| crystal | case | functional | remark | log10 of the lowest-barrier hop's rate per second (charge -2, the spare oxide ion moves on, at 100 °C) | log10 of the lowest-barrier hop's rate per second (charge -2, the spare oxide ion moves on, at 250 °C) | log10 of the lowest-barrier hop's rate per second (charge -2, the spare oxide ion moves on, at 400 °C) |
|---|---|---|---|---|---|---|
| interstitial O in amorphous InGaZnO4 of low density (5.24 g/cm³) | mean over sites | HSE06 (relaxed in HSE06) + transition-state theory with r²SCAN prefactors | a learned potential made the glass; not checked against measurements; it may sooner change its charge at some sites; a lower hop is often missed | 0.5 | 3.9 | 5.9 |